{"formula": "TaW3S4Se4", "sg": "No. 187", "xc": "PBE+D3(BJ)", "formation energy from the elements [eV per atom]": -0.80}
{"formula": "RbGeI3", "sg": "No. 11", "xc": "DFT (LDA)", "remark": "doubtful: it includes the strain energy of another functional's geometry", "formation energy from the elements [eV per atom]": -1.02}